First-principles data

[HSE06 ΔSCF on r2SCAN geometries] amorphous indium gallium zinc oxide with an atomic ratio of In:Ga:Zn = 5:1:6, O atom (neighbours Ga at 1.85 Å (which has 4 O), Zn at 1.94 Å (4 O), In at 2.14 Å (6 O)), defect-free, melt-quenched sample 7 (remark: not checked against measurements; a learned potential made the glass): XPS chemical shift ΔE_b of the O 1s level relative to its mean in the defect-free film = 0.12 eV
[HSE06 ΔSCF on r2SCAN geometries] amorphous indium gallium zinc oxide with an atomic ratio of In:Ga:Zn = 2:1:2, random atom, defect-free (remark: not checked against measurements; a learned potential made the glass): ΔBE(O 1s) vs. the defect-free film's O mean, avg. of the 3 sites bonded to 2 In + 2 Ga = 0.25 eV, O 1s core-level shift (CLS) averaged over the 5 sites with 2 In, 1 Ga and 1 Zn as bonded neighbours, referenced to the mean O binding energy in the defect-free film = 0.11 eV, ΔBE(O 1s) vs. the defect-free film's O mean, avg. of the 8 sites bonded to 2 In + 2 Zn = -0.09 eV, ΔBE(O 1s) vs. the defect-free film's O mean, avg. of the 7 sites bonded to 3 In + 1 Zn = -0.05 eV, O 1s core-level shift (CLS) averaged over the 6 sites with 1 In, 1 Ga and 1 Zn as bonded neighbours, referenced to the mean O binding energy in the defect-free film = -0.16 eV, O 1s core-level shift (CLS) averaged over the 3 sites with 1 In, 1 Ga and 2 Zn as bonded neighbours, referenced to the mean O binding energy in the defect-free film = 0.14 eV
[LAK ΔSCF on r2SCAN geometries] amorphous In-Ga-Zn oxide (In:Ga:Zn = 2:1:1), O atom (neighbours Ga at 1.86 Å (which has 4 O), Ga at 1.90 Å (3 O), Zn at 1.99 Å (4 O); 3.15 Å from the defect) at an O vacancy with one H 2.6 Å away (charge -1; as H on metal; the missing O was bonded to 1 In, 1 Ga and 2 Zn; the metals nearest to the vacant site are Ga at 1.6 Å, In at 1.7 Å, Zn at 2.2 Å, Zn at 2.3 Å and Zn at 3.6 Å) (remark: not checked against measurements; a learned potential made the glass; metals trap two of the electrons, and in HSE06 such forms are almost never as stable as charge +1; without the cell's charged background, about 0.2 eV higher per unit of positive charge): XPS chemical shift ΔE_b of the O 1s level relative to its mean in the defect-free film = 0.27 eV
[r2SCAN ΔSCF on r2SCAN+rVV10 geometries] clean m-HfO2(001), O atom (bonded to C, and to Hf of the surface) of intact adsorbed HCOOH, adsorbed at an areal density of 0.95/nm² (remark: not checked against measurements; the surface is metastable, as it has a lower form; at best metastable, as a reacted form is lower; a bond of the surface opens): O 1s XPS chemical shift referenced to the O atom bonded to C in the free HCOOH molecule = -1.45 eV, initial-state term of ΔE_B(O 1s) relative to O attached to C in HCOOH gas = 0.73 eV, final-state term of ΔBE(O 1s) vs. gas-phase HCOOH (reference O bonded to C) = -2.18 eV
[r2SCAN ΔSCF on r2SCAN+rVV10 geometries] bare hexagonal La2O3(0001), surface O atom (bonded to 3 La, and to C of the adsorbate; 0.4 Å above the adsorbate-free surface's top heavy atom) beside intact adsorbed hexafluoroacetylacetone (enol), coverage 0.83 per nm² (remark: its lab check passed, but had no case like this; the substrate's O line converged slowly; a little less sure, as it converged slowly): O 1s binding energy shift relative to the substrate peak = 2.56 eV, O 1s final-state shift vs. the substrate line = 0.93 eV
[r2SCAN ΔSCF] amorphous In-Zn oxide (In:Zn = 2:1), O atom (neighbours Zn at 1.94 Å (which has 4 O), Zn at 1.95 Å (4 O), Zn at 1.96 Å (4 O), Zn at 1.97 Å (4 O); 2.59 Å from the defect) at an O vacancy holding one H (charge +1; as H on metal; the missing O was bonded to 2 In and 2 Zn; nearest metals Zn at 2.2 Å, Zn at 2.3 Å, In at 2.3 Å, In at 2.6 Å and In at 3.0 Å) (remark: not checked against measurements; a learned potential made the glass; without the cell's charged background, about 0.2 eV higher per unit of positive charge): XPS chemical shift ΔE_b of the O 1s level relative to its mean in the defect-free film = 0.57 eV
[r2SCAN ΔSCF on HSE06 geometries] a-HfO2/a-InGaZn4O7 stack, O atom (bonded to 1 Ga at 1.86 Å, 2 Zn at 1.99 to 2.11 Å and 1 Hf at 2.31 Å; 2.9 Å from the defect's centre; 0.8 Å into the amorphous InGaZn4O7 from the interface) at an O vacancy with 2 N in place of 2 O beside it (charge +2; 0.8 Å into the amorphous InGaZn4O7 from the interface) in a stack (remark: atoms' shifts narrowly missed their lab check; one small model of the interface; includes a wider rearrangement of the stack; atoms move off their sites): O 1s CLS vs. mean BE inside defect-free a-InGaZn4O7 = 0.14 eV
[PBEsol ΔSCF on HSE06 geometries] a-HfO2/a-In3GaZn2O8 stack, O atom (bonded to 3 In at 2.16 to 2.39 Å and 1 Hf at 2.19 Å; 4.6 Å from the defect's centre; 1.1 Å into the amorphous In3GaZn2O8 from the interface) at an O vacancy (charge 0; 0.5 Å into the amorphous In3GaZn2O8 from the interface) in a stack (remark: atoms' shifts narrowly missed their lab check; one small model of the interface): O 1s CLS vs. mean BE inside defect-free a-In3GaZn2O8 = 0.09 eV, oxygen 1s chemical shift excluding final-state screening, referred to the average photoemission line inside the amorphous In3GaZn2O8 film without the defect = 0.28 eV, ΔBE(O 1s), final-state component, w.r.t. avg. BE inside defect-free a-In3GaZn2O8 = -0.19 eV
[HSE06 ΔSCF on r2SCAN geometries] Ga-Zn-O in the amorphous phase (Ga:Zn at. ratio 1:1), O atom (neighbours Zn at 1.94 Å (which has 4 O), Ga at 1.98 Å (6 O), Zn at 2.07 Å (5 O), Ga at 2.11 Å (5 O); 2.52 Å from the defect) at interstitial H (charge -1; as H on metal; nearest metals Ga at 1.6 Å, Zn at 2.1 Å, Ga at 2.9 Å, Zn at 3.0 Å and Zn at 3.3 Å) (remark: not checked against measurements; a learned potential made the glass; usually not the lowest form at this charge; without the cell's charged background, about 0.2 eV higher per unit of positive charge): XPS chemical shift ΔE_b of the O 1s level relative to its mean in the defect-free film = -0.85 eV
[HSE06 ΔSCF] Si4O5N2 layer on the (001) surface of silicon, O atom (bonded to 2 Si at 1.62 to 1.65 Å with an angle of 168°; 4.4 Å from the defect's centre; 0.5 Å into the amorphous Si4O5N2 from the interface) at an O vacancy with added H (charge 0; spin moment 1 μB; 0.3 Å into the amorphous Si4O5N2 from the interface) in a stack (remark: atoms' shifts narrowly missed their lab check; one small model of the interface; the mean of any spin-split line): O 1s CLS vs. mean BE inside defect-free a-Si4O5N2 = -0.80 eV
[HSE06 ΔSCF] a-Al2O3/a-InGaZnO4 stack, O atom (bonded to 3 Al at 1.76 to 1.86 Å; 3.8 Å from the defect's centre; 4.6 Å into the amorphous Al2O3 from the interface) at an O vacancy with added 2 F (charge 0; 2.3 Å into the amorphous Al2O3 from the interface) in a stack (remark: atoms' shifts narrowly missed their lab check; one small model of the interface): ΔBE (O 1s, same atom, with defect minus without) = -0.32 eV
[r2SCAN ΔSCF on r2SCAN+rVV10 geometries] pristine bixbyite-type Y2O3(111), O atom (in CHO2; bonded to C, and to 2 Y of the surface) of reacted HCOOH (split into CHO2 (on Y) and H (on O)), adsorbed at an areal density of 0.52/nm² (remark: not checked against measurements; other products may be lower): O 1s XPS chemical shift referenced to the O atom bonded to C in the free HCOOH molecule = -1.82 eV, initial-state term of ΔE_B(O 1s) relative to O attached to C in HCOOH gas = 0.10 eV, final-state term of ΔBE(O 1s) vs. gas-phase HCOOH (reference O bonded to C) = -1.92 eV